Task: estimate the r²SCAN result for V2NiCu (P2_1/m, No. 11).
Answer: formation energy from the elements -0.11 eV per atom